Calculated properties

| Compound | Symmetry | Case | experiment | Method | Result |
|---|---|---|---|---|---|
| Li5AsO | P21/m, no. 11 | - | - | HSE | calculated least direct gap 2.08 eV; calculated band gap with spin-orbit coupling 2.06 eV |
| Li3La8Mn2Sb3O24 | P-1, no. 2 | - | - | r2SCAN+U | shear modulus 62 GPa; Young's modulus 158 GPa |
| CrGe2P6 | P-1, no. 2 | non-spin-polarized | - | r2SCAN+rVV10 | formation energy -0.1 eV/atom |
| 2H-YCuO2 | P63/mmc, no. 194 | - | YCuO2 (phase not stated): optical gap = 3.5 eV | HSE | calculated band gap 4.0 eV |
| Ba3CaGeN4 | P21/c | - | - | r²SCAN | volume 19 Å³/atom |
| MgTaSbO6 | Pmn21, no. 31 | - | - | r2SCAN+rVV10 | density 6.95 g/cm³; energy above competing phases 2 meV/atom; cohesive energy 5.94 eV/atom |
| CrS2 | P-3m1 | double counting: fixed, bands: r2scan, kelvin: 600 | - | r2SCAN+DMFT at 600 K with a fixed double counting | magnetic ions' share of the states at the poorer edge of the gap by DMFT, taken as 0 if there is no gap or a wide band sets it 0.00 % |
| CsAgF6 | R-3, no. 148 | - | - | r²SCAN | formation energy -1.5 eV/atom |
| Ni3S2 | R32 | - | - | r²SCAN | net magnetic moment 0.0 μB/atom |
| Ti4Cr2AlSn | Pmmm, no. 47 | - | - | r²SCAN | largest atomic moment 3.10 μB; magnetisation 0.00 T; size of the spin polarisation at Fermi level 0.00 %; lead of parallel spins over the best other order -373 meV per magnetic atom |
| Cs5NiBi3 | Cmcm | no spin | - | r²SCAN | density 5.14 g/cm³; cohesive energy 1.96 eV/atom; states at Fermi level 0.659 per eV per atom |
| Y2CoVN4 | C2/m, no. 12 | - | - | r²SCAN | net magnetic moment 0.1 μB/atom |